DFT results

- RbPd2Bi2 [I4/mmm]: r²SCAN mean atomic volume 28.6 Å³/atom
- TcP [P$\bar{6}$m2]: r²SCAN mean atomic volume 14.0 Å³/atom